DFT results

[r²SCAN+U] orthorhombic IrFeSr4O8 [Cmmm]: Vzz at the Fe nucleus = -5.02 ×10²¹ V/m², η of the EFG at Fe = 0.00
[r²SCAN] trigonal La2Au4GeBi [P-3m1]: real dielectric function ε1(633 nm) = -3.5, imaginary relative permittivity (2nk) at 633 nm = 18